Calculated properties

| Crystal | Case | Theory | Remark | Surface coverage that minimizes the energy per molecule (out of 2.6, 3.04 and 3.64) [molecules/nm²] |
|---|---|---|---|---|
| bare Cu(111) | ordered monolayer of the carboxylic acid C7HF5O2 (R-COOH → RCOO* + ½ H2, R = pentafluorophenyl) | rev-vdW-DF2 | this kind of calculation missed its lab check | 3.64 |